First-principles data

r²SCAN+rVV10 run on a-C-Si (20 at.% Si, balance C, density 3.013 g/cm³) (remark: a learned potential made the glass) finished: vibrational specific heat (harmonic, T = 500 K) = 1.11 J/(g K), vibrational specific heat (harmonic, T = 600 K) = 1.23 J/(g K)